Computed values

Ga2S2Te (I41md) | DD-PBE0 | computed energy band gap: 3.11 eV
TaB2 (I41/amd), (100) surface, 7.9 Å film | r2SCAN+rVV10 | electron work function: 5.15 eV; vs lab value: TaB2 (P6/mmm): work function = 4.09 eV (298 K)
monoclinic CsBiO₂ (C2/c), neutral Cuᵢ defect, supercell size: 32 atoms, reference: pure elements | HSE06 hybrid DFT | formation energy: 1.84 eV
monoclinic Co₇NiB₈ (Pm), neutral V_Co defect (site 6 of 7), cell size N_atoms = 32 | DFT (PBEsol) | electronic density of states near the Fermi level (within about 0.4 eV): 0.375 states/eV per atom
tetragonal TbNi₂P₂ (I4/mmm), (100)-oriented surface, t_film = 7.7 Å | DFT (PBEsol) | specific surface energy: 1.76 J/m2
orthorhombic MgTbNi (Cmcm) | vdW-DF2 | magnetic moment per atom: 2.00 μB/atom
Ge2SnCl4F4 (C2/m) | vdW-DF-cx | V/N: 20.7 Å^3/atom
triclinic ordered KSbS₀.₅Te₀.₅Se (P1) | r2SCAN meta-GGA | orientationally averaged effective hole mass (harmonic average): 0.951 m_e | E_mix (ref. K₂Sb₂SSe₃ and K₂Sb₂STe₃, both P1): 1.699 meV atom⁻¹
orthorhombic La₃B₂N₄ (Immm), (100)-oriented surface, t_film = 7.2 Å | HSEsol+SOC | electronic density of states near the Fermi level (within about 0.2 eV): 0.273 states/eV per atom
tetragonal Mg₅RhAg (P4/mmm) | mBEEF | electronic density of states near the Fermi level (within about 0.4 eV): 0.395 states/eV per atom
monoclinic LaScH₂I₄ (C2/m) | PET-MAD-S 1.6+D3(BJ) (machine-learned potential) | bulk modulus K: 25 GPa
tetragonal Zn₃S₂Se (I4̄m2), In_Zn defect (next to 4 S), 1 out of 15 | DFT (PBEsol) | net μ_spin per cell: 0.926 μ_B | maximum site-projected spin moment: 0.205 μ_B